Computed values

With PBEsol, we obtain for the band of the O-H stretch of OH bonded to Zr (the 2nd highest in wavenumber of 3 such; one mode per cell) at the reacting site before the step Zr-O-H* + Hf(NMe2)4 → Zr-O-Hf(NMe2)3* + HNMe2 (earlier: ZrCl4 binds at O-H and loses Cl as HCl, then H2O replaces the grafted group's Cl with OH, releasing HCl (three times)) on (101)-oriented alpha-cristobalite SiO<sub>2</sub> with 4.9 Q3 Si-OH surface sites per nm² (1.6 nm² per periodic cell) (remark: not checked against measurements; rough, from few k-points) an IR band intensity per simulation cell (sum over both field directions parallel to the surface) of 150 km/mol.
Calculations on the band of the umbrella of GeH3 bonded to Ge (one mode per cell) at the reacting site after the step GeH4(g) → GeH3* + H* (at the two atoms of one dimer (bare Si and bare Ge)) on Si(001)-(2×1) surface terminated with hydrogen except at the reaction site (2.4 nm² per periodic cell) with r2SCAN+rVV10 (remark: not checked against measurements; the product may have lower forms) yield an IR band intensity per simulation cell (electric field along the surface normal) of 110 km/mol.